[r2SCAN+D3(BJ)] Ti2PtSe6 (C2/m), at 6 GPa: longest distance from Se to its first shell of neighbours = 2.526 Å, change in volume = -11.37 %
[LDA] Cs1 I2 K1 O6 (Pm): theoretical band gap = 3.00 eV
[PBEsol] Cu5SnGe (P4/mmm): volume = 14.2 Å³/atom
[rev-vdW-DF2] Ni1 V1 (Pm-3m): formation energy = 0.02 eV/atom
[r2SCAN] Cu1 O2 Te1 Tl5 (P4/mmm): density of states within about 0.2 eV of the Fermi level = 0.303 states/eV per atom
[r2SCAN] Ca5B3O9F (Cm), +2.25% shear strain between [100] and [010]: onset of strong absorption (10 per μm) = 6.838 eV, reflectance at 589 nm = 6.664 %, refractive index at 589 nm = 1.696, extinction coefficient at 589 nm = 0.000, refractive index at 193 nm = 2.071, extinction coefficient at 193 nm = 0.092
[PET-OMat-S (machine-learned potential)] Ag1 Al4 Ca1 Ge2 (R-3m): formation energy = -0.24 eV/atom
[r2SCAN+D3(BJ)] C16H11ClO (P1), under uniaxial strain of +1.5% in the [010] direction: hole mass (harmonic mean over directions) = 2.818 m_e, energy relative to the unstrained cell = 0.045 meV/atom, uniaxial stress, positive in tension = 0.148 GPa
[SevenNet-0 (machine-learned potential)] NbRh2Fe (P4/mmm): lowest optical phonon at the zone centre (negative if imaginary) = 115.6 cm⁻¹
[MACE-MPA-0 (machine-learned potential)] Mn2S3 (R-3c): volume = 16.3 Å³/atom
[MS2] Al1 Lu2 O6 Y1 (R-3) (remark: doubtful): hole mass (harmonic mean over directions) = 2.042 m_e
[rev-vdW-DF2] Bi1 Nd1 O1 S2 (P4/nmm): net magnetic moment = 0.59 μB/atom